{"compound": "monoclinic HfO2", "space_group": "P21/c", "system": "Cu–Al complex (Cu_i–Al_Hf), charge +3, spin 1/2, about C1 symmetry, nucleus: O with 1 Cu at 1.80 Å, 1 Al at 2.18 Å and 2 Hf at 2.23 to 2.36 Å, 2.61 Å from the atom with the most spin", "method": "r2SCAN on HSE06 geometries", "remark": "in a test radical the isotropic part was over 25% off the all-electron value", "a_iso(¹⁷O) [MHz]": -5.35, "anisotropic ¹⁷O hyperfine coupling constant b (A∥ = a + 2b) [MHz]": -6.08}